DFT results

With DFT-r2SCAN, we obtain for a neutral V_O center in tetragonal Hf2TiO6 (space group P4_2/mnm, tetragonal) (oxygen-rich environment, lattice site 4f at (x, y, z) = (0.3, 0.3, 0)) a defect formation energy of 6.62 eV.
With DFT-HSE06, we obtain for the V_Ti-V_O complex in rutile titanium(IV) oxide (remark: sensitive to the host's soft mode; the host may rearrange around v_O–v_Ti(+2); a lower state of v_O–v_Ti(+2) may be missing) a net spin moment (charge +2) of 0 μB.
With r2SCAN+rVV10, we obtain for the (010) triclinic C10H12CdN4O4 surface (space group P-1, triclinic) (terminated by H over C, 2 H and C, from the bulk band edges) an ionization potential of 5.76 eV.
Calculations on the (010) orthorhombic MgTi4N5 surface (space group Immm, orthorhombic) (terminated by MgTi4N5 over MgTi4N5) with DFT-r2SCAN yield a surface energy of 1.43 J/m².
Calculations on the (100) surface of Mn11Pd21 (space group P4/mmm) (ending in MnPd7 over Mn4Pd4) with DFT-r2SCAN yield a work function of 4.71 eV.
With r2SCAN with HSE06 band edges, we obtain for a Mg_Lu center in orthorhombic Lu3B5O12 (space group Pmna, orthorhombic) (atomic position 8i: 0.14, 0.0, 0.31) (remark: further charges may be stable) a zero phonon line (electron capture at charge 0) of 5.79 eV, a relaxation energy (electron capture at charge 0) of 1.34 eV, a mean phonon energy (electron capture at charge 0) of 92 meV, a lower bound on the Huang Rhys factor (electron capture at charge 0) of 14.6, a classical barrier to nonradiative capture (electron capture at charge 0) of 3.68 eV and an emission peak if radiative (electron capture at charge 0) of 4.45 eV.
With DFT-r2SCAN, we obtain for the (100) monoclinic Pu3Si2 surface (space group P2_1/c, monoclinic) (terminated by Si over Pu) a tensile surface stress averaged over directions of 0.9 N/m.
With DFT-HSE06, we obtain for La on Zr's site next to Sr on Hf's site in HfZrO4 (space group Pc) (an ordered alloy) a binding energy (positive if they attract) (Fermi level at mid-gap) of -0.17 eV, a binding energy (positive if they attract) (Fermi level at the conduction band's bottom) of -0.17 eV and a binding energy (positive if they attract) (between neutral defects) of 0.38 eV.
With r2SCAN with HSE06 band edges, we obtain for Ba vacancy in Ba2SrUO6 (space group R-3) (remark: The perfect crystal gains by a distortion that a defect or a carrier set off in another calculation, so it is probably unstable at 0 K, and these numbers are for the undistorted form) a transition level above valence band (0/-1) of 0.82 eV, a transition level below conduction band (0/-1) of 3.39 eV, a transition level above valence band (-1/-2) of 0.92 eV and a transition level below conduction band (-1/-2) of 3.29 eV.
With DFT-r2SCAN, we obtain for a dilute Mn solute in hexagonal WCo3 (space group P-6m2, hexagonal) (remark: it replaces W; Another defect let the crystal relax to a form that is 4 meV per atom lower, so the crystal may be unstable, though in a metal so small a gain may come from the sampling of k-points; with a chemical potential of 0.0 eV for the replaced atom) a heat of solution from its element of -0.91 eV.
Calculations on the (0001) rhombohedral BiSiTe3 surface (space group R-3, rhombohedral) (terminated by 3 Te over Si, from the bulk band edges) with r2SCAN+rVV10 yield an ionization potential of 5.03 eV.
With r2SCAN+rVV10, we obtain for the (100) orthorhombic SrCaZnSb2 surface (space group Cmc2_1, orthorhombic) (terminated by SrCaZnSb2 over SrCaZnSb2) a tensile surface stress averaged over directions of 0.2 N/m.